Computed values

| Formula | Case | Method | Remark | Result |
|---|---|---|---|---|
| clean Ru(0001) surface | reaction [C2H3O2]* + HfCl4 → Cl* + [C2H3O2]HfCl3* at a full inhibitor layer of acetic acid (bound by AcOH → C2H3O2* + ½ H2; 7.6 per nm²), less one molecule per cell,, lateral cell area 1.57 nm², under 10 Pa of gas | transition-state theory on optB88-vdW//r²SCAN+rVV10 | not checked against measurements; a higher saddle may lie on the way; the product can fall back, so it assumes a further step that takes 1 s; with estimated vibrations | log10 of the site-normalised net rate (s⁻¹) at 150 °C, parallel reactions not considered 4.0; log10 of the site-normalised net rate (s⁻¹) at 250 °C, parallel reactions not considered 1.2; log10 of the site-normalised net rate (s⁻¹) at 350 °C, parallel reactions not considered -1.1 |
| a-Si3N4 surface bearing 4.3 NH2 groups and 4.3 NH groups per nm² | reaction Mo(MeCp)(CO)2(NO) → Mo(MeCp)(CO)(NO)* + CO (Mo(MeCp)(CO)2(NO) = dicarbonyl(methylcyclopentadienyl)(nitrosyl)molybdenum), lateral cell area 1.16 nm², under 10 Pa of gas | transition-state theory on HSE06-D3(BJ)//r²SCAN+rVV10 | r2SCAN+rVV10 missed its lab check on sticking probabilities; its edge-sharing tetrahedra may be unusually reactive; one patch of a glass that a learned potential made; the slab has a lower form | log10 of the site-normalised net rate (s⁻¹) at 150 °C, parallel reactions not considered -5.7; log10 of the site-normalised net rate (s⁻¹) at 250 °C, parallel reactions not considered -4.9; log10 of the site-normalised net rate (s⁻¹) at 350 °C, parallel reactions not considered -4.4; log10 of the site-normalised net rate (s⁻¹) at 450 °C, parallel reactions not considered -4.0 |
| methylated amorphous SiO2 with 2.8 Si-CH3/nm² and 1.4 OH/nm² (model of SiOCH) | reaction O-H* + Ta(NMe2)5 → O-Ta(NMe2)4* + HNMe2 (Ta(NMe2)5 = pentakis(dimethylamido)tantalum), lateral cell area 1.45 nm², under 10 Pa of gas | transition-state theory on HSE06-D3(BJ)//r²SCAN+rVV10 | r2SCAN+rVV10 missed its lab check on sticking probabilities; one patch of a glass that a learned potential made; the slab may have a lower form | log10 of the site-normalised net rate (s⁻¹) at 150 °C, parallel reactions not considered 4.1; log10 of the site-normalised net rate (s⁻¹) at 250 °C, parallel reactions not considered 4.1; log10 of the site-normalised net rate (s⁻¹) at 350 °C, parallel reactions not considered 4.0; log10 of the site-normalised net rate (s⁻¹) at 450 °C, parallel reactions not considered 3.9 |
| amorphous HfO2 with 6.7 OH per nm² | reaction Hacac → acac* + H* (by O-H scission; Hacac = acetylacetone (enol)), 1.19 nm² cell, gas at 10 Pa | transition-state theory on optB88-vdW//r²SCAN+rVV10 | r2SCAN+rVV10 missed its lab check on sticking probabilities; one patch of a glass that a learned potential made; the product can fall back, so it assumes a further step that takes 1 s; with estimated vibrations | log10 of the site-normalised net rate (s⁻¹) at 150 °C, parallel reactions not considered -1.6; log10 of the site-normalised net rate (s⁻¹) at 250 °C, parallel reactions not considered -2.3; log10 of the site-normalised net rate (s⁻¹) at 350 °C, parallel reactions not considered -4.1; log10 of the site-normalised net rate (s⁻¹) at 450 °C, parallel reactions not considered -5.5 |
| bare Cu(111) | reaction Mo(cht)(CO)3 → Mo(cht)(CO)2* + CO* (Mo(cht)(CO)3 = tricarbonyl(cycloheptatriene)molybdenum), 0.88 nm² cell, gas at 10 Pa | transition-state theory on r²SCAN+rVV10 | this method missed its lab check on sticking probabilities; a higher saddle may lie on the way; the adsorbed molecule has a nearly broken bond; the product can fall back, so it assumes a further step that takes 1 s | log10 of the site-normalised net rate (s⁻¹) at 150 °C, parallel reactions not considered 4.2; log10 of the site-normalised net rate (s⁻¹) at 250 °C, parallel reactions not considered 4.0; log10 of the site-normalised net rate (s⁻¹) at 350 °C, parallel reactions not considered 1.8; log10 of the site-normalised net rate (s⁻¹) at 450 °C, parallel reactions not considered -0.4 |
| amorphous Al2O3 film surface with an areal OH density of 7.2/nm² | reaction [C6H5S]* + Mo(CO)6 → [C6H5S]Mo(CO)5* + CO at a full inhibitor layer of benzenethiol (bound by PhSH + OH* → C6H5S* + H2O; 2.7 per nm²), less one molecule per cell,, lateral cell area 1.11 nm², under 10 Pa of gas | transition-state theory on r²SCAN+rVV10 | not checked against measurements; one patch of a glass that a learned potential made; the slab has a lower form; with estimated vibrations | log10 of the site-normalised net rate (s⁻¹) at 150 °C, parallel reactions not considered -5.0; log10 of the site-normalised net rate (s⁻¹) at 250 °C, parallel reactions not considered -4.1; log10 of the site-normalised net rate (s⁻¹) at 350 °C, parallel reactions not considered -3.6 |
| clean Mo(110) surface | reaction BuPO3H2 → O2P(OH)Bu* + H* (by O-H scission; BuPO3H2 = butylphosphonic acid), lateral cell area 1.12 nm², under 10 Pa of gas | transition-state theory on rev-vdW-DF2//r²SCAN+rVV10 | this method missed its lab check on sticking probabilities | log10 of the site-normalised net rate (s⁻¹) at 150 °C, parallel reactions not considered 4.3; log10 of the site-normalised net rate (s⁻¹) at 250 °C, parallel reactions not considered 4.3; log10 of the site-normalised net rate (s⁻¹) at 350 °C, parallel reactions not considered 4.3; log10 of the site-normalised net rate (s⁻¹) at 450 °C, parallel reactions not considered 4.2 |
| clean W(110) surface | reaction Mo(CO)6 → Mo(CO)6* (between the inhibitors) at a full inhibitor layer of isopropanol (bound by iPrOH → C3H7O* + ½ H2; 4.0 per nm²), lateral cell area 1.48 nm², under 10 Pa of gas | transition-state theory on rev-vdW-DF2//r²SCAN+rVV10 | not checked against measurements; from a constrained structure, not a true saddle; the inhibitors move aside, over an unknown barrier; the top may be a constrained point on the way into the layer; with estimated vibrations | log10 of the site-normalised net rate (s⁻¹) at 150 °C, parallel reactions not considered -15.5; log10 of the site-normalised net rate (s⁻¹) at 250 °C, parallel reactions not considered -13.0; log10 of the site-normalised net rate (s⁻¹) at 350 °C, parallel reactions not considered -11.2 |
| bare (100) face of TiN | reaction [C5H7O2]* + Mo(PhEt)2 → [C5H7O2]Mo(PhEt)* + PhEt (Mo(PhEt)2 = bis(ethylbenzene)molybdenum) at a full inhibitor layer of acetylacetone (enol) (bound by Hacac → C5H7O2* + ½ H2; 3.4 per nm²), lateral cell area 1.78 nm², under 10 Pa of gas | transition-state theory on optB88-vdW//r²SCAN+rVV10 | not checked against measurements; a higher saddle may lie on the way; from a constrained structure, not a true saddle; the separated products may be too high; with estimated vibrations | log10 of the site-normalised net rate (s⁻¹) at 150 °C, parallel reactions not considered -42.7; log10 of the site-normalised net rate (s⁻¹) at 250 °C, parallel reactions not considered -34.9; log10 of the site-normalised net rate (s⁻¹) at 350 °C, parallel reactions not considered -29.5 |
| amorphous TiO2 film surface with an areal OH density of 4.1/nm² | reaction O-H* + Ru(PhEt)(Et-chd) → O-Ru(Et-chd)(PhEt·H)* (Ru(PhEt)(Et-chd) = (1-ethyl-1,4-cyclohexadiene)(ethylbenzene)ruthenium), lateral cell area 1.46 nm², under 10 Pa of gas | transition-state theory on rev-vdW-DF2//r²SCAN+rVV10 | this method missed its lab check on sticking probabilities; a higher saddle may lie on the way; a lower path may exist; crowded by its periodic images; one patch of a glass that a learned potential made; the product can fall back, so it assumes a further step that takes 1 s; the saddle covers only part of the step; with estimated vibrations | log10 of the site-normalised net rate (s⁻¹) at 150 °C, parallel reactions not considered -5.9; log10 of the site-normalised net rate (s⁻¹) at 250 °C, parallel reactions not considered -7.8; log10 of the site-normalised net rate (s⁻¹) at 350 °C, parallel reactions not considered -9.2; log10 of the site-normalised net rate (s⁻¹) at 450 °C, parallel reactions not considered -10.1 |